1. 1T-HfS2 [P-3m1], Ge_Hf defect: HSE06 minimum Ge–S interatomic distance in charge state -2 2.55 angstrom, off-centre displacement of the Ge atom at charge -2 0.01 angstrom